Crystal & Space group & System & Method & Remark & Result \\
\hline
Ir5Pt3 & P4/mmm & at 7.5 GPa & DFT (r2SCAN) & - & density of states N(E) averaged over approximately E$_F$ ± 0.2 eV 1.177 states/eV per atom \\
CsNaPbF6 & P312 & - & DFT (PBEsol) & - & total (electronic + ionic) dielectric constant 5 \\
SbInSe$_3$ & R3c & - & DFT (PBEsol) & - & K$_0$ 43 GPa \\
NbRuCu$_2$ & P4/mmm & - & DFT (PBEsol) & - & formation energy 0.0 eV per atom \\
PtAlSi & F$\bar{4}$3m & - & DFT (PBEsol) & - & Debye temperature from elastic constants 286.9 K \\
SrCa$_2$Ga & P4/mmm & - & DFT (r2SCAN) & - & room-temperature resistivity 27 μΩ-cm \\
Ga$_4$SeS$_3$Te$_2$ & Cm & - & DFT (PBEsol) & - & total (electronic + ionic) dielectric constant 10 \\
Fe$_5$Al$_4$Si & P4/mmm & +3% biaxial strain in the (110) plane & DFT (PBEsol) & - & relative change in the (110) interplanar spacing -1.796 % \\
CoNi$_3$Ga$_4$Ge$_4$ & I$\bar{4}$2m & - & DFT (PBEsol) & - & lowest ω$_{opt}$(Γ) (< 0 if imaginary) 98.64 cm^-1 \\
L12 CrNi$_3$ & Pm$\bar{3}$m & - & rVV10 & - & calculated energy band gap 0.0 eV \\
BaSr$_2$NiSi$_2$O$_8$ & P$\bar{3}$m1 & - & CAM-B3LYP & - & calculated energy band gap 8.8 eV \\
Sn2Cd2ZnTe5 & R3m & - & hybrid DFT (HSE06) & without LO-TO splitting & highest phonon wavenumber at q = 0 (without LO–TO splitting) 162 cm^-1 \\
SrMgZn2H4F4 & Cmmm & - & HSE06+BSE & - & real part of the complex refractive index at 589 nm with excitonic effects 1.803 \\
K$_2$PtSeS & C2/c & - & r²SCAN+SOC & - & K$_2$PtSe$_2$–K$_2$PtS$_2$ mixing energy (Immm endmembers as reference) 7.676 meV atom⁻¹ \\
Na2CdSiSe4 & I-42m & - & HSEsol & - & calculated smallest direct gap 2.932 eV \\
AlSbSe$_3$ & C2/m & - & r²SCAN+D3(BJ) & - & lowest ω$_{opt}$(Γ) (< 0 if imaginary) 33.51 cm^-1 \\
Ca$_3$Bi$_2$ & P$\bar{3}$m1 & - & PET-MAD-S 1.6 (machine-learned potential) & doubtful: it relaxed to a cell whose proportions differ from the given one's by over 8% & cell volume per atom 36 A^3/atom \\
Ti$_4$Ga$_3$ & P6/mmm & - & DFT (PBEsol) & - & K$_0$ 131 GPa \\
ScS & P6$_3$/mmc & - & DFT (PBEsol) & - & K$_0$ 109 GPa \\
Pb$_2$HgSeS$_2$ & C2/c & - & MACE-MPA-0 (machine-learned potential) & without LO-TO splitting & highest phonon wavenumber at q = 0 (without LO–TO splitting) 225 cm^-1 \\
MgCd3TeS2Se & Pm & - & DFT (PBEsol) & doubtful & average high-frequency dielectric constant 6.534; directionally averaged long-wavelength refractive index 2.556 \\
FeSi-type PdAl & - & +2% biaxial strain in the (001) plane & PET-MAD-S 1.6 (machine-learned potential) & - & strain energy per atom 8.519 meV atom⁻¹; average in-plane stress (σ$_{xx}$ + σ$_{yy}$)/2 (tensile > 0) 4.595 GPa \\
Ti$_5$MoAl$_2$C$_4$ & P$\bar{3}$m1 & - & DFT (PBEsol) & - & room-temperature resistivity 35 μΩ-cm \\
Mo$_2$Ru$_3$Ag$_3$ & Amm2 & - & DFT (PBEsol) & - & formation energy 0.4 eV per atom \\